bare Al(111), band of the Mo-F stretch of F bonded to Al and Mo (the 2nd highest in wavenumber of 3 such; one mode per cell) at the reacting site after the step MoF6 → MoF5* + F*, 1.1 nm² cell / rev-vdW-DF2 (remark: the product may have lower forms) / mean length of the stretching bonds: 2.122 Å
zinc-blende InP (space group F-43m), Nb on In's site, in its lowest form at each charge / HSE06 hybrid DFT / change in formation energy at a hydrostatic volume change of -1.5% (charge +1, Fermi level at the valence band top): -18 meV / change in formation energy at a hydrostatic volume change of +1.5% (charge +1, Fermi level at the valence band top): 18 meV / change in formation energy at -2% biaxial strain in the (001) plane in the most favourable orientation (charge +1, Fermi level at the valence band top): 11 meV / change in formation energy at +2% biaxial strain in the (001) plane in the most favourable orientation (charge +1, Fermi level at the valence band top): 124 meV / change in formation energy at -1% strain under uniaxial stress along [110] in the most favourable orientation (charge +1, Fermi level at the valence band top): 37 meV / change in formation energy at +1% strain under uniaxial stress along [110] in the most favourable orientation (charge +1, Fermi level at the valence band top): 33 meV